Simulation summary

[DFT-PBEsol] cubic intermetallic CoV [Pm-3m, cubic], ε_[110] = -0.5%, uniaxial: volume = 11.6 Å³/atom